* PdGeSeS2 (C2/m): HSE06 electronic permittivity 6.94, refractive index 2.63, birefringence 0.712, reflectance below the gap 0.202, electronic polarisability 17.8 Å³ per formula unit
* CdMgO2 (Cm): HSE06 electronic permittivity 3.57, refractive index 1.89, birefringence 0.008, reflectance below the gap 0.095, electronic polarisability 6.10 Å³ per formula unit
* GaNbF6 (P312): HSE06 electronic permittivity 2.42, refractive index 1.56, birefringence 0.058, reflectance below the gap 0.047, electronic polarisability 10.8 Å³ per formula unit
* K2B6H6 (Fm-3m): r²SCAN electronic permittivity 2.76, ionic permittivity 2.31, refractive index 1.66, birefringence 0.000, reflectance below the gap 0.062, electronic polarisability 14.9 Å³ per formula unit